rock-salt chromium nitride (space group Fm-3m, No. 225), Pt_Cr, 1 in 16 / LDA (remark: not the ground state; doubtful: it includes the strain energy of another functional's geometry) / substitution energy 4.7 eV
AuPd2 (space group I4/mmm, No. 139), neutral V_Pd, 27-atom cell, Pd-rich / PBEsol / defect formation energy 1.3 eV
GaIn2P3 (space group Pmn21, No. 31), neutral P_In (site 1 of 2), 24-atom cell / HSE12 / computed gap between filled and empty levels 0.700 eV
SrBaSH2 (space group C2/m, No. 12) / r²SCAN / volume 23 Å³/atom
Hg2CdZnS3Se (space group Pm, No. 6) / HSE06 / energy of formation -0.5 eV/atom
ZrKSe2F(010) surface (space group P21/m, No. 11), 5.7 Å film / LDA / ionization energy 4.9 eV
Sn2CaBaO6 (space group Pmn21, No. 31), neutral V_O (site 1 of 4), 40-atom cell, from the pure elements / MACE-MPA-0+D3(BJ) (machine-learned potential) / defect formation energy 4.0 eV
In2SbBi (space group P-4m2, No. 115) / mBEEF / computed gap between filled and empty levels 0.000 eV
InAg2Mg8 (space group Imm2, No. 44), Ga_In, 1 in 4 / LDA (remark: doubtful: it includes the strain energy of another functional's geometry) / substitution energy -0.2 eV
Ti3Fe2Zn (space group P4/mmm) / PBEsol / volume 13 Å³/atom
Cu6Cd3MgSi2 (space group P3m1, No. 156) / PBEsol (remark: doubtful) / density of states within about 0.4 eV of the Fermi level 0.217 states/eV per atom
TaCu2Al (space group P4mm), neutral Al vacancy, 32-atom cell / PBEsol / density of states within about 0.4 eV of the Fermi level 0.486 states/eV per atom
SnAuSb (space group R3, No. 146) / r²SCAN / volume 25 Å³/atom
Fe2Mg (space group Fd-3m, No. 227), neutral V_Mg, 24-atom cell / PBEsol / density of states within about 0.4 eV of the Fermi level 1.015 states/eV per atom / spin polarisation near the Fermi level -22.84 % / net spin moment of the cell 27.25 μB / largest spin moment on one atom 1.796 μB
SnCr2ZnO6 (space group R3, No. 146), neutral V_Cr (site 2 of 2), 40-atom cell / HSE06 / mean outward shift of the defect site's first shell of neighbours 0.213 Å / largest shift of a host atom 0.247 Å
Zn3Zr3N (space group Fd-3m, No. 227), O_N, 1 in 4 / r²SCAN / lattice constant a 12.08 Å / mean distance from the doped site to its 6 nearest neighbours 2.288 Å / change in volume per atom -0.020 %
Ni2Ta3Ru3 (space group P4mm, No. 99) / HSE06 / computed band gap 0.0 eV
ordered Mg0.5Hg0.5S(11-20) surface (space group R-3m, No. 166), 7.9 Å film / HSE06 / computed smallest direct gap 3.532 eV
NiPd3, thin (0001)-oriented layer, about 9 Å thick, with Pt for the outermost Pd / LDA / work function 5.8 eV
PtRhScMg (space group F-43m, No. 216) / HSE06 (remark: doubtful: it includes the strain energy of another functional's geometry) / energy of formation -1.1 eV/atom
SrAl4O7 (space group C2/c), Hf substituting for Sr, 1 in 4 / HSE06 (remark: doubtful: differences from other cells or methods may come from unequal k-meshes, smearings or other settings) / largest spin moment on one atom 0.406 μB
Al4GaPSb4 (space group Cm, No. 8), neutral V_Al (next to 1 P and 3 Sb), 30-atom cell / HSE06 / computed widest gap near the Fermi level 0.514 eV / computed gap between filled and empty levels 0.000 eV
LiRbGeF6 (space group P312, No. 149) / LDA / bulk modulus 38 GPa
Sn3Si2GeN8 (space group Cm) / rev-vdW-DF2 / mean electron mass 0.27 m_e